Calculated properties

Calculations on rhombohedral PdNi5 (space group R32) (FM spin arrangement) with DFT-PBE yield a ΔH_f of 0.06 eV/atom.